At the ωB97M-V/SMD//B3LYP-D4 with no outer waters level, [GeF(OH)3(H2O)] in aqueous solution (trigonal bipyramidal, singlet) shows a Wiberg index for the germanium–fluorine bond of 0.54, a smallest Ge–O(hydroxide) Wiberg bond index (WBI) of 0.75, a max. WBI(Ge–OH) of 0.76 and a WBI(Ge–OH₂) of 0.29.